Simulation summary

Compound; Space group; Case; Theory; Result; measured
orthorhombic ordered Hg0.5Zn0.5S; No. 33; +2% (001) biaxial strain, out-of-plane dimension fixed; GGA-PBEsol; wavenumber of the lowest-lying optical phonon at the Brillouin zone centre (negative if imaginary) 32.09 1/cm; -
trigonal CuLaS2; No. 156; -; HSE06; "length of lattice vector a 4.135 Å; unit cell dimension c 6.250 Å; mass density 4.784 g/cm^3; mean nearest-neighbor separation 2.479 Å; shortest La–neighbor distance in the first coordination shell 2.804 Å; distance from lanthanum to the furthest atom in its first coordination sphere 2.949 Å"; CuLaS2 (monoclinic, P21/c): density = 5.29 g/cm³ (single crystal, directly measured density)
orthorhombic Al2As6Ga3In; No. 25; -; r²SCAN; "mass density 4.835 g/cm^3; mean nearest-neighbor separation 2.468 Å; length of lattice vector a 4.058 Å; b 12.20 Å; unit cell dimension c 5.743 Å; mean distance between the arsenic site and the 4 closest atoms 2.488 Å"; -
Pd5Cd; P2/m; -; OFR2; density of electronic states g(E) within roughly 0.4 eV on either side of the Fermi level 1.035 states/eV per atom; -